First-principles data

* Ti₂HfMo₂ (R3̄m, no. 166): DFT (PBEsol) lowest optical phonon at the zone centre (negative if imaginary) 133.4 cm⁻¹, resistivity from phonons at 300 K (in the basal plane) 69.59 μΩ cm, resistivity from phonons at 300 K (along c) 34.47 μΩ cm, electron-phonon coupling constant λ 0.829, electrons' mean free path at 300 K 2.096 nm
* KNaZnTe₂ (I4̄m2, no. 119): DFT (PBEsol) lowest optical phonon at the zone centre (negative if imaginary) 55.78 cm⁻¹
* rhombohedral Bi₂Se₃ (R3̄m, no. 166), uniaxial strain ε = -1.5% along [0001]: r2SCAN+D3(BJ) lowest optical phonon at the zone centre (negative if imaginary) 40.91 cm⁻¹
* NiCu₂Sn (Amm2, no. 38): DFT (PBEsol) lowest optical phonon at the zone centre (negative if imaginary) 89.03 cm⁻¹, electron-phonon coupling constant λ 0.269, electrons' mean free path at 300 K 10.19 nm